Ra5Ga6O14 [Cmc21] was studied in HSE06 hybrid DFT, where its cell volume per atom equals 17.1 Å3/atom.
Within r2SCAN meta-GGA, Na4OBr2 [I4/mmm] is found to have a total magnetic moment per atom of 0.00 μB per atom.
Within r2SCAN meta-GGA, Ti5C3As2 [R-3m] is found to have a Wulff shape elongation of 1.22, a degree of flatness of the equilibrium particle shape of 1, a largest {hkl} Wulff area fraction of 53 %, a weighted surface energy γ̄ (Wulff shape) of 1.609 J m⁻², a nanoparticle formation energy (size 5 nm) of -0.841 eV per atom and a Wulff shape sphericity Ψ of 0.90.
NdMnO4 [P21/c] was studied in r2SCAN meta-GGA, where its bulk elastic modulus equals 113 GPa.
beta-molybdenum monoboride [Cmcm] was studied in r2SCAN meta-GGA, where its Wulff shape elongation equals 1.01, its degree of flatness of the equilibrium particle shape equals 1.05, its largest {hkl} Wulff area fraction equals 58 %, its weighted surface energy γ̄ (Wulff shape) equals 2.74 J m⁻², its nanoparticle formation energy (size 5 nm) equals -0.282 eV per atom and its Wulff shape sphericity Ψ equals 0.92.
Within r2SCAN meta-GGA, Hf2CuAs [P21/m] is found to have a cell volume per atom of 17.4 Å3/atom.
Within r2SCAN meta-GGA, Li2CuAs [P63/mmc] is found to have a bulk elastic modulus of 57 GPa.
Within r2SCAN meta-GGA, Y36CrW5O72 [P-1] is found to have a formation enthalpy of -3.58 eV per atom.
La3Pd8Bi4 [Fm-3m] was studied in r2SCAN meta-GGA, where its formation enthalpy equals -0.69 eV per atom.
Mg2TeSe [R3m] was studied in HSE06 hybrid DFT, where its calculated bandgap equals 2.63 eV.
Ni on Bi's site in Bi2ZrO5 [Pnma] was studied in the study of a defect (r²SCAN, against HSE06's band edges), where its ΔE_f of the defect at midgap under optimal growth conditions for its formation equals 0.37 eV.
Within r2SCAN meta-GGA, Dy2ThRu [Pnma] is found to have a bulk elastic modulus of 62 GPa.
RbIn4 [I4/mmm] was studied in r²SCAN+rVV10, where its total magnetic moment per atom equals 0.00 μB per atom.
Within r²SCANh, BaHf4N6 [Cmcm] is found to have a calculated smallest valence-to-conduction band separation at the same k-point of 1.33 eV, a calculated band gap with SOC of 1.31 eV, a crystallographic density D_x of 10.45 g cm⁻³ and an E_compound − E_competing phases of 18 meV/atom.
Within r²SCAN+rVV10, Lu2Te3 [Fddd] is found to have a formation enthalpy of -1.55 eV per atom.
ScIn2Sn [P4/mmm] was studied in r2SCAN meta-GGA, where its formation enthalpy equals -0.34 eV per atom.